Calculated properties

Calculations on a surface Al atom (bonded to 5 O; 1.6 Å below the adsorbate-free surface's top heavy atom; one of 2 alike) beside intact adsorbed MoOCl4 on bare (0001) surface of α-Al<sub>2</sub>O<sub>3</sub> (adsorbate coverage of 0.73 per nm²) with HSE06 ΔSCF on r2SCAN+rVV10 geometries (remark: its lab check passed, but had no case like this; partly dissociated, with a bond stretched by over 18%; a bond of the surface opens) yield an Al 2p3/2 chemical shift referenced to the substrate's own Al 2p3/2 line of 0.02 eV.

Calculations on a surface Al atom (bonded to 3 N, and to O of the adsorbate; level with the adsorbate-free surface's top heavy atom) beside intact adsorbed acetic acid on clean AlN(10-10) slab (adsorbate coverage of 1.08 per nm²) with PBEsol ΔSCF on r2SCAN+rVV10 geometries (remark: its lab check passed, but had no case like this; at best metastable, as a reacted form is lower) yield an Al 2p3/2 chemical shift referenced to the substrate's own Al 2p3/2 line of 0.49 eV.

With r2SCAN ΔSCF on r2SCAN+rVV10 geometries, we obtain for a surface Al atom (bonded to 6 Ru and 3 Al, and to N of the adsorbate; 0.1 Å above the adsorbate-free surface's top heavy atom) beside reacted Sn(NMe2)4 (split into C6H18N3Sn (on Al and Ru) and C2H6N (on Al and Ru)) on bare RuAl(110) (coverage 1.00 per nm²) (remark: its lab check passed, but had no case like this; other products may be lower) an Al 2p3/2 chemical shift referenced to the substrate's own Al 2p3/2 line of 0.45 eV, an Al 2p3/2 core-level shift excluding final-state screening, relative to the same line of the substrate of 0.47 eV and a relaxation contribution to the Al 2p3/2 chemical shift with respect to the substrate peak of -0.02 eV.

Calculations on an Al atom (bonded to 2 C and Cl, and to Ni of the surface) of intact adsorbed AlMe2Cl on bare NiAl(110) (coverage 1.08 per nm²) with RPBE ΔSCF on r2SCAN+rVV10 geometries (remark: its lab check passed, but had no case like this) yield an Al 2p3/2 chemical shift referenced to the substrate's own Al 2p3/2 line of 0.06 eV.